[DFT-r2SCAN] beta-silicon nitride, C(N)–P(Si), net charge 0, at the N lattice position having 3 Si atoms 1.73 to 1.74 Å away (remark: such values missed their lab check): nitrogen 1s initial-state core-level shift (CLS) in binding energy with respect to the pristine crystal, for the one atom with the lower value among 2 inequivalent types 2.1 Å from the center of the defect = 0.66 eV, initial-state N 1s core-level binding energy shift relative to the pristine crystal for an atom 2.1 Å from the defect center (higher value of 2 inequivalent site types at that distance) = 0.72 eV, N 1s initial-state CLS (binding-energy scale, perfect-crystal reference) of one atom at a distance of 2.2 Å from the defect centre = 0.75 eV, Si 2p initial-state CLS (binding-energy scale, perfect-crystal reference) of one atom at a distance of 2.3 Å from the defect centre = -0.59 eV, Si 2p initial-state CLS (binding-energy scale, perfect-crystal reference) of one atom at a distance of 2.4 Å from the defect centre = -0.59 eV, N 1s core-electron binding energy shift ΔCEBE referenced to defect-free bulk (initial-state model, mean of 2 atoms at a distance of 3.0 Å from the defect centre) = -0.16 eV